Computed values

Q: What does optPBE-vdW give for In on the Ti site in karrooite (magnesium dititanate) in No. 63 (1 in 12)?
A: The total magnetization of the cell is 0.999 Bohr magnetons and the highest spin moment of any atom is 0.433 Bohr magnetons.

Q: What does MACE-MPA-0 (machine-learned potential) give for a neutral S vacancy (site 3 of 3) in Ca6S5 in No. 12 (33-atom cell, S-rich)?
A: The formation enthalpy is 4.73 eV.

Q: What does PBEsol give for In2AlF6 in No. 12?
A: The bulk modulus B is 52 GPa.

Task: estimate the EAM (force field) result for Zr3Ti5Au2Ag2 in No. 44 (remark: doubtful: it relaxed to a cell whose proportions differ from the given one's by over 8%).
Answer: bulk modulus B 108 GPa

Q: What does PET-OMat-S (machine-learned potential) give for Cd on the In site in Zn2In3AlO8 in No. 166 (1 in 6)?
A: The substitution energy E_sub is 2.66 eV.

Task: estimate the rMS-RPBEl result for Al on the Sn site in Ti2Sn in No. 194 (1 in 12) (remark: doubtful: it includes the strain energy of another functional's geometry).
Answer: substitution energy E_sub 0.23 eV

Task: estimate the PBEsol+SOC result for TaMnNiRh5 in No. 47.
Answer: density of states within about 0.4 eV of the Fermi energy 1.009 states/eV per atom, highest spin moment of any atom 3.317 Bohr magnetons and magnitude of the largest atomic orbital magnetic moment 0.037 Bohr magnetons

Task: estimate the r2SCAN+rVV10 result for a Hf6C3N2O(100) slab in No. 12 (13.7 Å film).
Answer: density of states within about 0.2 eV of the Fermi energy 0.224 states/eV per atom